First-principles data

Q: What does r2SCAN give for the (101) surface of Ta6Cr3Co3C2 (Imm2)?
A: The adsorption energy of H by r2SCAN is -1.125 eV.

Task: estimate the r2SCAN result for the (010) facet of UCoNi (Imma).
Answer: adsorption energy of H by r2SCAN -0.60 eV, adsorption energy of CO by r2SCAN -1.967 eV and adsorption energy of H less that of CO by r2SCAN 1.36 eV